Crystal; Symmetry; Case; Functional; Remark; Result
amorphous indium zinc oxide with an atomic In:Zn ratio of 1:2; -; "O atom (bonded to 1 In and 3 Zn; 3.02 Å from the defect) at an O vacancy holding two H (charge +2; as one H on metal and a hydroxyl; the missing O was bonded to 2 In and 2 Zn; nearest metals Zn at 1.9 Å, In at 2.4 Å, Zn at 2.7 Å, In at 2.7 Å and Zn at 3.1 Å)"; r²SCAN; "such values missed their lab check; a learned potential made the glass"; "C_Q(¹⁷O) 2.27 MHz; EFG tensor asymmetry 0.71"
ZrF4(s); C2/c; etch reaction ZrF4(s) + 4 H2O(g) → Zr(OH)4(g) + 4 HF(g); r2SCAN+rVV10; -; total reaction energy per atom removed 4.98 eV
GaN; -; Fe-O pair (Fe_Ga–O_N), charge +1, spin 5/2, about Cs symmetry, nucleus: Ga with 4 N at 1.94 to 1.96 Å, 3.18 Å from the atom with the most spin, mean of 2 alike; PBEsol on HSE06 geometries; -; "C_Q(⁶⁹Ga) 6.58 MHz; Voronoi spin population of the atom 0.015 electrons"
gas-phase ligand exchange between Al(C2H5)2Cl and Zn(C2H5)2 to form Al(C2H5)3 and Zn(C2H5)Cl; -; -; PW6B95-D3(BJ)//ωB97X-D3(BJ); "not checked against measurements; the saddle lies below the separated products"; enthalpy of the singlet transition state relative to the separated reactants at 298 K -15.5 kJ mol⁻¹